First-principles data

When the (210) surface plane of Ba(OCN)I in Pnma, #62 is calculated with r2SCAN meta-GGA, the surface energy is 0.29 J/m2.